Ga2MgN4Si [I-42m] (at 6 GPa) was studied in r2SCAN meta-GGA, where its V/N equals 10.6 Å3/atom.
Within DFT-LDA, NSc6Y2 [Fm-3m] (remark: doubtful: it includes the strain energy of another functional's geometry) is found to have a ΔEf of -0.45 eV/atom.
MgScCuZn [F-43m] was studied in r2SCAN meta-GGA, where its ΔEf equals -0.27 eV/atom.
GeMgSb2 [I-42d] was studied in HSE06 hybrid DFT, where its ΔEf equals -0.13 eV/atom.
Within DFT (PBEsol), KMg4Sb3 [R-3m] is found to have a C13 of 12.62 GPa, a C33 of 41.76 GPa, a C44 of 17.92 GPa, a polycrystalline Poisson's ratio ν (Hill average) of 0.233, a polycrystalline longitudinal elastic wave velocity vl of 3.961 km s⁻¹ and an aggregate shear-wave velocity VS of 2.337 km s⁻¹.
NaAlBiH [P63mc] was studied in r2SCAN+D3(BJ), where its average electron effective mass equals 0.09 mₑ.
Within r2SCAN meta-GGA, Li2MgSe4Zr [P2/m] is found to have an average electron effective mass of 0.44 mₑ.
Within PET-OMat-S (machine-learned potential), Lu2Ni3Ru [R-3m] (-2.4% biaxial strain in the (10-10) plane) (remark: without LO-TO splitting) is found to have a highest Γ-point phonon frequency of 299 1/cm.